DFT results

Q: What does dielectric-dependent range-separated hybrid r²SCAN give for 2% biaxially compressed free-standing ML 2H-MoS2 containing one P_S defect (remark: a charge is only barely stable)?
A: The most stable charge state for EF at midgap is -1 e, the upper end of the range of stable charges is 1 e and the lowest stable charge state is -1 e.

Q: What does hybrid DFT (HSE06) give for N on Te's site beside N on Te's site in the same plane in free-standing monolayer 2H-MoTe2?
A: The most stable charge state for EF at midgap is 0.00 e, the upper end of the range of stable charges is 0.00 e and the lowest stable charge state is -1 e.

Q: What does rev-vdW-DF2 give for WS2 (2H, freestanding monolayer, 2% biaxial tension) with Ta in place of one W atom?
A: The most stable charge state for EF at midgap is -1 e.